Simulation summary

Within DFT-PBE, ordered Si0.5Ge0.4375Sn0.0625 [Cm] is found to have a calculated energy gap between occupied and unoccupied states of 0.072 eV.
Cl_S (site 1 of 4) in ordered In0.25Ga0.75S [P3m1] (x_Cl = 2.78%) was studied in HSEsol (remark: doubtful: the step to a band edge, which was taken from another method's bands, may not hold here), where its calculated energy gap between occupied and unoccupied states equals 0.000 eV.
Zn substituting for Al (next to 1 As, 1 P and 2 Sb) in Al5GaP2As3Sb [Cm] (10% Zn) was studied in mBJ, where its calculated energy gap between occupied and unoccupied states equals 0.000 eV.
Within hybrid DFT (HSE06), SnCSi6 [P-42m] (remark: doubtful: the step to a band edge, which was taken from another method's bands, may not hold here) is found to have a calculated energy gap between occupied and unoccupied states of 0.000 eV.
P substituting for S (site 1 of 7) in W2Mo2S7Te [P3m1] (1 in 21) was studied in r²SCAN+D3(BJ), where its calculated energy gap between occupied and unoccupied states equals 0.000 eV.
I_Te (site 4 of 4) in Sb2SeTe2 [Cm] (x_I = 25%) was studied in PBE+D3(BJ), where its calculated energy gap between occupied and unoccupied states equals 0.000 eV.
Within WC, a neutral O vacancy in Ni2GeO4 [Fd-3m] (28-atom cell) (remark: doubtful: the moment doesn't fit the electron count, so bands are partly filled on this k-mesh) is found to have a calculated energy gap between occupied and unoccupied states of 0.000 eV.
In_Si in Sn3GeSi2N8 [C2] (sublattice concentration 1/4) was studied in B3LYP, where its calculated energy gap between occupied and unoccupied states equals 0.000 eV.
Br_S (site 2 of 3) in ZrTi2S6 [P-3m1] (x_Br = 16.7%) was studied in hybrid DFT (HSE06) (remark: doubtful: the moment doesn't fit the electron count, so bands are partly filled on this k-mesh), where its calculated energy gap between occupied and unoccupied states equals 0.000 eV, its cell spin magnetic moment equals 0.520 μ_B and its maximum local spin moment equals 0.168 μ_B.
Within hybrid DFT (HSE06), Sn substituting for Bi in a sheet of BiSbSeTe2 (1 in 4) is found to have a calculated energy gap between occupied and unoccupied states of 0.000 eV.
Te_Sb (next to 2 Al, 1 Ga and 1 In) in AlInGa2Sb4 [Pm] (x_Te = 25%) was studied in DFT-PBE, where its calculated energy gap between occupied and unoccupied states equals 0.000 eV.
Within PBE0, Nb_Ti in NaLaTi2O6 [I-42m] (x_Nb = 12.5%) is found to have a calculated energy gap between occupied and unoccupied states of 0.000 eV.
Within DFT-PBE, InGaPAs [P1] is found to have a calculated energy gap between occupied and unoccupied states of 0.120 eV.
Va_Cs (q = 0) (12-fold site) in Cs2Tl2Cl3F3 [R3m] (30-atom host supercell) was studied in HSEsol, where its calculated energy gap between occupied and unoccupied states equals 0.000 eV.
Within PBEsol+D3(BJ), In2Ga2Se3Te [P3m1] is found to have a calculated energy gap between occupied and unoccupied states of 0.078 eV.
Within DFT-PBEsol, Sb_Se (13-fold site) in La4Se3O4 [Amm2] (sublattice concentration 1/9) is found to have a calculated energy gap between occupied and unoccupied states of 0.000 eV.
As_Al (q = 0) (site 5 of 6) in Al6PAs5 [Pm] (24-atom host supercell) was studied in HSE03 (remark: doubtful: the step to a band edge, which was taken from another method's bands, may not hold here), where its calculated energy gap between occupied and unoccupied states equals 0.084 eV.
PbBi2Sb2Te7 [P3m1] was studied in PBE+D3, where its calculated energy gap between occupied and unoccupied states equals 0.039 eV.
Within DFT (r2SCAN), ordered HgS0.5Te0.5 [P-4m2] (with -0.5% equibiaxial strain applied parallel to (001)) is found to have a calculated energy gap between occupied and unoccupied states of 0.000 eV.
Within DFT-PBE, P_O in MnO2 [P42nm] (sublattice concentration 1/24) is found to have a calculated energy gap between occupied and unoccupied states of 0.000 eV.
Within PBE+D4, P_Se (site 2 of 2) in Bi3TeSe2 [P-3m1] (x_P = 25%) is found to have a calculated energy gap between occupied and unoccupied states of 0.000 eV.
Within r²SCAN+rVV10, Bi_S (site 4 of 5) in Hf3S5Se [P3m1] (x_Bi = 20%) is found to have a calculated energy gap between occupied and unoccupied states of 0.000 eV.
Within rSCAN, N_C (next to 4 Si) in TiSi2C3 [P63mc] (x_N = 16.7%) is found to have a calculated energy gap between occupied and unoccupied states of 0.000 eV.
Ti_Sc (site 1 of 2) in YSc2InN4 [P4mm] (sublattice concentration 1/8) was studied in DFT-PBEsol, where its calculated energy gap between occupied and unoccupied states equals 0.000 eV.
Within DFT-PBE, a neutral Cu interstitial in half-Heusler ScPdSb [F-43m] (24-atom cell) is found to have a calculated energy gap between occupied and unoccupied states of 0.000 eV.
Within DFT-PBE, In_Si (next to 4 Si) in ordered Si0.625Ge0.375 [P-43m] (x_In = 10%) is found to have a calculated energy gap between occupied and unoccupied states of 0.000 eV.
A neutral Hg-on-S antisite (site 2 of 5) in Hg2Zn3S5 [P1] (30-atom cell) was studied in HSE03 (remark: doubtful: the step to a band edge, which was taken from another method's bands, may not hold here), where its calculated energy gap between occupied and unoccupied states equals 0.000 eV.
Va_P (q = 0) (site 3 of 5) in ordered In0.2Ga0.8P [Cm] (30-atom host supercell) was studied in DFT-PBE, where its calculated energy gap between occupied and unoccupied states equals 0.000 eV.
Cu_Ni in Y2PdNiBi2 [R3m] (sublattice concentration 1/4) was studied in DFT-PBE, where its calculated energy gap between occupied and unoccupied states equals 0.000 eV.
Ga_Zn (site 1 of 4) in MgZn2O3 [P3m1] (x_Ga = 25%) was studied in PBE+D3(BJ), where its calculated energy gap between occupied and unoccupied states equals 0.000 eV.
Va_P (q = 0) (3-fold site) in Au2P3 [C2/m] (30-atom host supercell) was studied in DFT-PBE, where its calculated energy gap between occupied and unoccupied states equals 0.000 eV.
Pb_In (next to 4 P) in ordered InP0.5As0.5 [P-4m2] (x_Pb = 12.5%) was studied in DFT (r2SCAN), where its calculated energy gap between occupied and unoccupied states equals 0.000 eV.